formula  space group  system  theory  remark  result
Mg2CdZn4O7  Cm  neutral Mg vacancy defect (site 1 of 2), periodic cell with 28 atoms  r2SCAN+D3(BJ)-ATM  -  calculated E_LUMO − E_HOMO 0.000 eV
Ta4Co7Ag  R-3m  neutral Co vacancy defect (next to 6 Co), periodic cell with 36 atoms  r2SCAN  doubtful: two programs disagree under PBEsol  net spin magnetisation per cell 36.47 μB
W3Ni2N  P4_132  P atom occupying a N lattice site, on 1 of 4 sublattice sites  PBEsol  -  energy of substitution 3.6 eV
Ti4Co7Ge6  Im-3m  Ga atom occupying a Co lattice site (6-fold site), on 1 of 14 sublattice sites  r2SCAN  -  energy of substitution 3.2 eV
Ba3RhC3N3(0001)  P6_3/m  film thickness 11.5 Å  PBEsol  -  WF 2.1 eV
Ag2HgSnS2Te2  Fmm2  Cd atom occupying an Ag lattice site, on 1 of 8 sublattice sites  r2SCAN  -  unit cell dimension a 8.716 angstrom; b lattice parameter 8.880 angstrom; c-axis lattice parameter 12.21 angstrom; mean dopant–neighbour distance over the 4 closest atoms 2.704 angstrom; volumetric strain based on volume per atom 1.301 %
CoCu3Al  I4mm  (110) surface, 7.5 Å film  HSE06  -  calculated E_g 0.0 eV
Ti2Te  I4/mmm  (100) surface, 8.7 Å film  r2SCAN+SOC  doubtful: it includes the strain energy of another functional's geometry  surface energy per unit area 1.4 J/m2
Ta3W2N5  Amm2  neutral N vacancy defect (site 3 of 5), relative to the pure elements, supercell of 50 atoms  PBEsol  -  defect formation enthalpy ΔH_f 2.9 eV
Ca2Au3Bi  P6/mmm  Zr atom occupying a Ca lattice site (next to 12 Au and 2 Ca), on 1 of 12 sublattice sites  HSE06  doubtful  energy of substitution 0.6 eV
ScCu2Si  Cmcm  -  WC  -  electronic DOS in a window of about ±0.2 eV centered on the Fermi energy 0.417 states/eV per atom
V11Ru(001)  Immm  film thickness 18.7 Å  HSE06  -  calculated E_g 0.0 eV
Mg4ScRh5(110)  P4/mmm  film thickness 8.8 Å  PBEsol  -  WF 4.2 eV
Pt2Se3Te  P2/m  -  optB86b-vdW  -  electronic DOS in a window of about ±0.4 eV centered on the Fermi energy 0.309 states/eV per atom
AgC2N2H4S  P-1  neutral H vacancy defect (site 1 of 4), periodic cell with 60 atoms  PBEsol  -  net spin magnetisation per cell 1 μB; max. atomic spin moment m_s 0.207 μB
CdSnSiO5  C2/c  neutral Cd vacancy defect, periodic cell with 48 atoms  PBEsol  -  net spin magnetisation per cell 2 μB; max. atomic spin moment m_s 0.456 μB
Ti7Co3  P63mc  neutral Ti vacancy (site 1 of 3), 40-atom cell, Ti-rich  r2SCAN  -  defect formation enthalpy ΔH_f 2.2 eV
TaIr2Cu  P4/mmm  Mo atom occupying a Ta lattice site, on 1 of 8 sublattice sites  HSE06  -  electronic DOS in a window of about ±0.4 eV centered on the Fermi energy 0.234 states/eV per atom
InCu3O2  Ibam  neutral Cu on the In site, periodic cell with 36 atoms  LDA  -  electronic DOS in a window of about ±0.4 eV centered on the Fermi energy 0.138 states/eV per atom
thallium(I) astatide (TlAt)  Fm-3m  neutral Tl vacancy defect, periodic cell with 32 atoms  r2SCAN  -  average nearest-neighbor outward relaxation at the defect site 0.010 angstrom; maximum host-atom displacement 0.075 angstrom
La4SbN2  Cmcm  -  SevenNet-l3i5 (machine-learned potential)  -  E_form -1.2 eV per atom
CoRh3Te4Br4  R3m  -  r2SCAN+rVV10  -  volume 25 Å³ per atom
ScFe6Ga6  C2/m  Si atom occupying a Ga lattice site (site 2 of 3), on 1 of 12 sublattice sites  PBEsol  doubtful: it relaxed to a cell whose proportions differ from the given one's by over 8%  energy of substitution -0.4 eV
SbSe2  P-3m1  sheet, 3 layers  LDA  -  electronic DOS in a window of about ±0.2 eV centered on the Fermi energy 0.572 states/eV per atom